{"formula": "Co (cobalt)", "sg": "P6₃/mmc, no. 194", "case": "(0001)[11̄00] shear at a constant hydrostatic pressure of 4 GPa, other stress components relaxed, stress and strain relative to the hydrostatic state", "xc": "GGA-PBEsol", "bond length d of the most stretched Co–Co pair at a shear strain of 10.5% [Å]": 2.643, "bond length d of the most stretched Co–Co pair at a shear strain of 14% [Å]": 2.784}